1. monoclinic AuP5O13 (P2_1, monoclinic): r2SCAN+rVV10 formation energy from the elements -1.98 eV atom⁻¹